Calculated properties

Calculations on Ca1 F6 Hg1 Rb2 in Fm-3m with DFT-r2SCAN (remark: without LO-TO splitting) yield a highest phonon wavenumber at q = 0 (without LO–TO splitting) of 498 cm-1.
With DFT-HSE06, we obtain for Ca2 Mn1 Se3 in Cmcm (moments aligned ferromagnetically) a calculated energy band gap of 2.15 eV.